DFT results

bare (110) surface of rutile TiO<sub>2</sub>, surface Ti atom (bonded to 5 O, and to C of the adsorbate; 0.9 Å below the adsorbate-free surface's top heavy atom) beside the adsorbed product of the step ZnEt2 → ZnEt* + Et*, surface coverage 0.87 nm⁻²; r2SCAN ΔSCF on r2SCAN+rVV10 geometries (remark: its lab check passed, but had no case like this; its calibration, in a metal, may not carry over; the product may have lower forms; less sure, as electrons probably drifted into a level that the hole pulls down; less sure for a transition metal in a compound); Ti 2p3/2 core ionization energy (relative to the vacuum level of the surface with no adsorbate, calibrated using one experimental peak) 463.24 eV
NH/TiN(111) (1 ML, bulk-continuation N sites), Ti atom (in C9H21O3Ti; bonded to 3 O, and to N of the surface) of the adsorbed product of the step N-H* + Ti(OiPr)4 → N-Ti(OiPr)3* + iPrOH, surface coverage 1.08 nm⁻²; r2SCAN ΔSCF on r2SCAN+rVV10 geometries (remark: its lab check passed, but had no case like this; an idealized termination; its calibration, in a metal, may not carry over; the product may have lower forms; less sure for a transition metal in a compound); Ti 2p3/2 binding energy (referenced to the Fermi level, calibrated to one measured line) 456.12 eV
amorphous HfO2 between TiN(001) electrodes, Ti atom (bonded to 1 O at 2.01 Å and 5 N at 2.05 to 2.14 Å; bonded to the added O; in the electrode's outer plane) at interstitial O (1.9 Å into the amorphous HfO2 from the electrode's outer plane) in a stack; PBEsol ΔSCF on r2SCAN geometries (remark: atoms' shifts narrowly missed their lab check; one small model of the interface; the stack has a lower, rebuilt form; includes a wider rearrangement of the stack; atoms move off their sites); Ti 2p3/2 BE (vs. E<sub>F</sub>, calibrated to one measured line) 455.60 eV; Ti 2p BE shift vs. the mean BE inside the defect-free electrode -0.01 eV; initial-state Ti 2p CLS vs. the mean electrode-interior line without the defect 0.01 eV; Ti 2p final-state shift vs. the mean peak position in the electrode interior in the absence of the defect -0.02 eV
Ru(0001) with a quarter monolayer of atomic oxygen adsorbed at hcp hollows in a (2×2) arrangement, Ti atom (bonded to 4 Br, and to O and 2 Ru of the surface) of intact adsorbed TiBr4, surface coverage 0.99 nm⁻²; RPBE ΔSCF on r2SCAN+rVV10 geometries (remark: its lab check passed, but had no case like this; partly dissociated, with a bond stretched by over 18%; its calibration, in a metal, may not carry over; at best metastable, as a reacted form is lower; a bond of the surface opens; less sure for a transition metal in a compound); Ti 2p3/2 binding energy (referenced to the Fermi level, calibrated to one measured line) 455.20 eV
bare TiSi<sub>2</sub> (001) substrate (C54 phase), surface Ti atom (bonded to 8 Si, and to Cl of the adsorbate; 0.1 Å above the adsorbate-free surface's top heavy atom; one of 2 alike) beside reacted MoOCl4 (split into Cl2Mo (on Si and Ti), O (on Si and Ti) and 2 × Cl (on Ti)), surface coverage 0.64 nm⁻²; PBEsol ΔSCF on r2SCAN+rVV10 geometries (remark: its lab check passed, but had no case like this; the thin slab distorts; the surface is metastable, as it has a lower form; its calibration, in a metal, may not carry over; other products may be lower); Ti 2p3/2 binding energy (referenced to the Fermi level, calibrated to one measured line) 454.18 eV
W(110), with half a layer of O in threefold hollows (2×1), Ti atom (in C6H18N3Ti; bonded to 3 N, and to 2 O of the surface) of the adsorbed product of the step Ti(NMe2)4 → Ti(NMe2)3* + NMe2*, coverage 0.88 per nm²; r2SCAN ΔSCF on r2SCAN+rVV10 geometries (remark: its lab check passed, but had no case like this; its calibration, in a metal, may not carry over; the product may have lower forms; less sure for a transition metal in a compound); Ti 2p3/2 binding energy (referenced to the Fermi level, calibrated to one measured line) 455.33 eV
bare, unpassivated (001) surface of the monoclinic polymorph of HfO<sub>2</sub>, Ti atom (bonded to 4 Cl, and to O of the surface) of intact adsorbed TiCl4, surface coverage 0.95 nm⁻²; PBEsol ΔSCF on r2SCAN+rVV10 geometries (remark: its lab check passed, but had no case like this; the surface is metastable, as it has a lower form; its calibration, in a metal, may not carry over; at best metastable, as a reacted form is lower; less sure, as electrons probably drifted into a level that the hole pulls down; less sure for a transition metal in a compound); Ti 2p3/2 core ionization energy (relative to the vacuum level of the surface with no adsorbate, calibrated using one experimental peak) 463.06 eV
clean (10-10)-oriented GaN surface, Ti atom (bonded to 4 N, and to N of the surface) of intact adsorbed Ti(NMe2)4, surface coverage 1.01 nm⁻²; PBEsol ΔSCF on r2SCAN+rVV10 geometries (remark: its lab check passed, but had no case like this; partly dissociated, with a bond stretched by over 18%; its calibration, in a metal, may not carry over; less sure, as electrons probably drifted into a level that the hole pulls down; less sure for a transition metal in a compound); Ti 2p3/2 core ionization energy (relative to the vacuum level of the surface with no adsorbate, calibrated using one experimental peak) 461.25 eV
uncovered (0001) face of titanium, surface Ti atom (bonded to 9 Ti, and to O and C of the adsorbate; level with the adsorbate-free surface's top heavy atom; one of 2 alike) beside reacted HCOOH (split into CHO2 (on Ti) and H (on Ti)), surface coverage 0.84 nm⁻²; r2SCAN ΔSCF on r2SCAN+rVV10 geometries (remark: its lab check passed, but had no case like this; other products may be lower); Ti 2p3/2 binding energy (referenced to the Fermi level, calibrated to one measured line) 453.76 eV; ΔBE(Ti 2p3/2) vs. the substrate peak 0.04 eV; initial-state contribution to the Ti 2p3/2 core-level shift relative to the substrate peak 0.10 eV; core-hole screening contribution to the Ti 2p3/2 BE shift relative to the substrate signal -0.06 eV
bare Si(100) p(2×2) surface with tilted dimers, Ti atom (in C6H18N3Ti; bonded to 3 N, and to Si of the surface) of the adsorbed product of the step Ti(NMe2)4 → Ti(NMe2)3* + NMe2*, surface coverage 0.85 nm⁻²; r2SCAN ΔSCF on r2SCAN+rVV10 geometries (remark: its lab check passed, but had no case like this; its calibration, in a metal, may not carry over; the product may have lower forms; less sure, as electrons probably drifted into a level that the hole pulls down; less sure for a transition metal in a compound); Ti 2p3/2 core ionization energy (relative to the vacuum level of the surface with no adsorbate, calibrated using one experimental peak) 460.70 eV
bare Ni(111), Ti atom (in C6H18N3Ti; bonded to 3 N, and to 2 Ni of the surface) of the adsorbed product of the step Ti(NMe2)4 → Ti(NMe2)3* + NMe2*, coverage 1.20 per nm²; PBEsol ΔSCF on r2SCAN+rVV10 geometries (remark: its lab check passed, but had no case like this; its calibration, in a metal, may not carry over; the product may have lower forms; less sure for a transition metal in a compound); Ti 2p3/2 binding energy (referenced to the Fermi level, calibrated to one measured line) 454.85 eV
monoclinic ZrO<sub>2</sub>(010) sandwiched between TiN(001) electrodes with an excess of 5.5 O atoms/nm², Ti atom (bonded to 2 O at 1.92 to 2.06 Å, 4 N at 2.01 to 2.64 Å and 1 C at 2.08 Å; bonded to the added C; 0.4 Å outside the electrode's outer plane) at C on N's site (in the electrode's outer plane) in a stack; LAK ΔSCF on r2SCAN geometries (remark: atoms' shifts narrowly missed their lab check; one small model of the interface); Ti 2p3/2 BE (vs. E<sub>F</sub>, calibrated to one measured line) 456.21 eV; Ti 2p BE shift vs. the mean BE inside the defect-free electrode 1.30 eV